Calculated properties

Within DFT-PBEsol, CdHgSe2 (R3m, no. 160) (-2% isotropic strain within the (0001) plane) is found to have a volume of 28 A^3/atom.
Within revPBE+D3(BJ), MgAgInSn (F-43m) (on the lattice of MgAgHgSn) is found to have a calculated band gap E_g of 0.0 eV.
γ-GaSe (R3m) was studied in optB88-vdW, where its electron effective mass equals 0.09 m_e. In the lab, GaSe (hexagonal, P63/mmc) shows an electron mass of 1.6 m_e (along c).
As3Ga4Sb (Amm2, no. 38) was studied in vdW-DF-C09, where its volume equals 25 A^3/atom.
Within DFT-PBEsol, Cd4TeSe2S (P-42m) is found to have a hole effective mass m_h* harmonically averaged over directions of 0.150 m_e, a Voigt–Reuss–Hill shear modulus of 15.26 GPa, an E_VRH of 41.65 GPa, an elastic stiffness c11 of 63.37 GPa and an elastic stiffness c12 of 45.21 GPa.
Within DFT-PBEsol, GeBi3SbS7 (P3m1) is found to have a hole effective mass m_h* harmonically averaged over directions of 0.370 m_e.
matlockite-type BrFSr (-2% [110] uniaxial strain) was studied in PBE+D3(BJ), where its electron effective mass equals 0.33 m_e.
Within DFT-PBEsol, wolframite-type O4ScTa (ε_biax = -4.5% in the (001) plane, all other strains zero) (remark: without LO-TO splitting) is found to have a highest phonon wavenumber at q = 0 (without LO–TO splitting) of 887 cm-1.
Ba2Sn3 (Immm, no. 71) was studied in DFT-PBEsol, where its formation energy per atom equals -0.6 eV atom⁻¹.
Al5As4Sb (I-4m2, no. 119) (-0.5% isotropic strain within the (001) plane) was studied in PBE+D3(BJ), where its volume equals 24 A^3/atom.
Within DFT-PBE, AlMn2Nb (Fm-3m, no. 225) (-0.5% isotropic strain within the (001) plane) is found to have a density of states N(E) averaged over approximately E_F ± 0.2 eV of 0.756 states/eV per atom, a mean Fermi speed of 2.298 10⁵ m/s, an electron spin polarization in an energy window around E_F of -97.07 %, a highest spin magnetic moment among all atomic sites of 1.175 μ_B, a strain energy of 0.749 meV atom⁻¹ and an average in-plane normal stress (+ tensile, − compressive) of -1.531 GPa.
Within HSE06@PBE, a sheet of Bi2In2As3Br3 is found to have a calculated minimum direct band gap of 1.151 eV.